DFT results

At the DFT (PBE) level, CsOH (Cmc2₁, No. 36) shows a volume of 19.9 Å³ per atom.